DFT results

We ran r2SCAN molecular dynamics on the recoil ejection of Cl from the surface of rearranged amorphous SiO2 with free OH, then modified by adding 0.7 HCl per nm² (kick along the outward normal to the Cl atom, which has 1 Cl-Si bond to the surface and lies 0.33 Å below the highest atom, 1.45 nm² cell at 0 K, one trajectory after a recoil of 6.906 eV) (remark: a learned potential made the glass) and found that its Cl kinetic energy perpendicular to the surface at 104.74 fs is 0.69 eV.